Crystal; System; Method; Remark; SIA formation energy of Rh [eV]
Rh self-diffusion along the coincidence interface of Rh(111) with bcc Ta(110); matched at 6:5 surface cells, rotated by 19.5°, Ta strained by -0.4% and -2.4%; r²SCAN; "this method missed its lab check; an idealized interface; metastable, as the host can rebuild around the defect; the defect probably lies lower away from the interface"; 3.91